DFT results

Compound; Symmetry; lab value; Functional; Remark; Result
RhSc3O6; R-3, No. 148; -; G0W0 with the Bethe-Salpeter equation (from r2SCAN); -; "calculated optical gap by G0W0 and the Bethe-Salpeter equation 2.28 eV; energy of the lowest direct exciton by G0W0 and the Bethe-Salpeter equation 2.28 eV; calculated binding energy of the exciton that the optical gap counts 1.56 eV"
cubic LaAlO3; Pm-3m; LaAlO3 (perovskite): band gap 5.6 eV (d-state bandgap); G0W0 with the Bethe-Salpeter equation (from r2SCAN); estimated for the indirect exciton, with the direct one at 5.29 eV; calculated optical gap by G0W0 and the Bethe-Salpeter equation 5.02 eV
Na2SiTeO6; R3, No. 146; -; G0W0 with the Bethe-Salpeter equation (from r2SCAN); estimated for the indirect exciton, with the direct one at 5.54 eV; calculated optical gap by G0W0 and the Bethe-Salpeter equation 5.40 eV
SnIn2O5; Cmcm, No. 63; -; G0W0 with the Bethe-Salpeter equation (from r2SCAN); estimated for the indirect exciton, with the direct one at 3.31 eV; calculated optical gap by G0W0 and the Bethe-Salpeter equation 3.18 eV